- 2H-tungsten disulfide (space group No. 194), H at an interstitial site (Hᵢ), 2H structure with measured lattice constants, Cs-symmetric defect in charge state 0: r2SCAN H–S bond length at the defect 1.427 Å, total spin magnetic moment 1 μB
- molybdenite (molybdenum disulfide) (space group No. 194), H at an interstitial site (Hᵢ), 2H structure with measured lattice constants, Cs-symmetric defect in charge state 0: HSE06 H–S bond length at the defect 1.382 Å